Simulation summary

1. diamond (C), Br_{C}: r²SCAN (remark: the spin is unsure) Br local moment for q = 0 (PAW sphere) 0.19 μ_B, Br local moment for q = -1 (PAW sphere) 0.36 μ_B